We ran G0W0@PBEsol on AlB2 [P6/mmm] (start: PBEsol) and found that its lifetime of electrons at 2 eV by G0W0 from PBEsol is 18.2 fs, its inelastic mean free path of electrons at 2 eV by G0W0 from PBEsol is 23.0 nm, its lifetime of holes at 2 eV by G0W0 from PBEsol is 22.9 fs, its inelastic mean free path of holes at 2 eV by G0W0 from PBEsol is 25.1 nm and its inelastic mean free path of electrons at 5 eV by G0W0 from PBEsol is 4.2 nm.